Simulation summary

PBEsol gives Nb$_{2}$VW (Fm-3m) an average volume per atom of 16 A^3/atom.

optB88-vdW gives Pt$_{2}$GeSn (Pmmn) an average volume per atom of 20 A^3/atom.

LDA predicts that a 2D sheet of PtPd$_{3}$Se$_{8}$ (C2/m) (1 monolayer) has a conduction band minimum below the vacuum level of 5.1 eV.

MACE-MPA-0 (machine-learned potential) predicts that a neutral Ag antisite on the Pd site in LaPdAg$_{2}$In$_{4}$ (R-3m) (32-atom cell, chemical potentials of the pure elements) has a formation energy of 1.0 eV.

r2SCAN+SOC predicts that a neutral W antisite on the Mo site in Ta$_{3}$W$_{2}$Mo$_{3}$ (R-3m) (supercell size: 32 atoms) has a density of states N(E) averaged over approximately E$_{F}$ ± 0.4 eV of 0.529 states/eV per atom.

r2SCAN predicts that Li replacing Cu in AuCu$_{3}$ (P6$_{3}$/mmc) (1 in every 18 substituted) has a substitution energy E$_{sub}$ of -0.6 eV.

MACE-MPA-0 (machine-learned potential) gives Ir4YBiO12 (C2/m) a v$_{t}$ (polycrystal) of 2.225 km/s and a θ$_{D}$^el of 316.0 K.

MACE-MPA-0 (machine-learned potential) predicts that TaNb$_{3}$Co$_{8}$ (Imm2) has an average volume per atom of 13 A^3/atom.

LDA gives Pd replacing Hf in hafnium silicate (I4$_{1}$/amd) (1 in every 8 substituted) (remark: doubtful: it includes the strain energy of another functional's geometry) a substitution energy E$_{sub}$ of 12.9 eV.

HSE06 gives a (10-11) film of Ta6Al7 (about 13 Å thick, with Ga for the outermost Al) a density of states N(E) averaged over approximately E$_{F}$ ± 0.2 eV of 0.444 states/eV per atom.

r2SCAN+SOC predicts that Te substituting for S in Zn4SSe3 (Amm2) (16.7% Te) has a computed largest E$_{g}$ near the Fermi energy of 1.837 eV and a computed HOMO-LUMO gap of 1.837 eV.

r2SCAN gives Pt replacing Zn in wurtzite zinc telluride (1 in every 18 substituted) (remark: doubtful: a missing or small moment may come from starting with too little spin, or none) a unit-cell edge length a of 4.291 Å, a c-axis lattice parameter of 7.138 Å, a mean distance between the dopant and its 4 nearest neighbours of 2.621 Å and a volume change per atom of -0.473 %.